According to HSE06 hybrid DFT, neutral interstitial B (B<sub>i</sub>) in Ca<sub>3</sub>AuIn<sub>3</sub>Ge<sub>2</sub> (space group P31m, No. 157) (27-site supercell, all Δμ = 0 relative to the elemental phases) (remark: doubtful: it includes the strain energy of another functional's geometry) has a defect formation enthalpy ΔH<sub>f</sub> of 3.30 eV. According to r2SCAN+D4, a neutral vacant Sb site (VSb) in KInSbH (space group R3m, No. 160) (52-atom simulation cell) (remark: doubtful) has a M<sub>tot</sub> per cell of 0.500 Bohr magnetons and a largest local magnetic moment (spin contribution) of 0.009 Bohr magnetons. At the HSE06 hybrid DFT level, Si substituting for Pd in delta-Pd2Al3 (space group P-3m1) (1 in 18) shows a substitution energy E<sub>sub</sub> of 2.70 eV. At the GGA-PBEsol level, the (010) surface of BeZn<sub>3</sub>SeTe<sub>3</sub> (space group Cm, No. 8) (8.3 Å thick film) shows a surface energy σ of 0.30 J/m^2. At the HSE12 level, a 2D slab of TaS<sub>2</sub>H (space group R3m, No. 160) (1 ML) shows a theoretical minimum direct band gap of 3.968 eV. According to HISS+SOC, the (100) surface of K<sub>2</sub>NaSbO<sub>4</sub> (space group I-4, No. 82) (9.2 Å thick film) has a theoretical minimum direct band gap of 5.200 eV. At the GGA-PBEsol level, a neutral Sb-on-Al antisite (SbAl) (site 4 of 6) in GaAl<sub>6</sub>As<sub>6</sub>Sb (space group R3m, No. 160) (42-site supercell, all Δμ = 0 relative to the elemental phases) shows a defect formation enthalpy ΔH<sub>f</sub> of 2.45 eV. According to PBEsol+DMFT, substitutional Ti on the Sc site (TiSc) (next to 2 C and 1 N) in Sc<sub>4</sub>CNSe<sub>2</sub> (space group P2/m, No. 10) (1 out of 16) has a largest screened d-shell local moment in the paramagnetic phase of 0.218 Bohr magnetons and a highest instantaneous on-site magnetic moment of the d electrons of 1.543 Bohr magnetons. According to TM, Li3CeBi2 (space group C2/m) has a near-Fermi-level density of states (DOS, window half-width ≈ 0.4 eV) of 0.416 states/eV per atom, a DOS spin polarization near E<sub>F</sub> of 84.07 % and a largest local magnetic moment (spin contribution) of 0.983 Bohr magnetons. At the DFT-LDA level, the (010) surface of BeGeN<sub>2</sub> (space group Pna2<sub>1</sub>, No. 33) (14.8 Å thick film) (remark: doubtful: it includes the strain energy of another functional's geometry) shows a surface energy σ of 2.51 J/m^2. At the HISS level, BeZnGe<sub>2</sub>As<sub>4</sub> (space group I-42m, No. 121) shows an average electron effective mass of 0.13 mₑ. According to HSE06 hybrid DFT, the (11-20) surface of HgGe<sub>2</sub>S<sub>2</sub> (space group R-3m, No. 166) (5.4 Å thick film) has a theoretical band gap of 1.35 eV.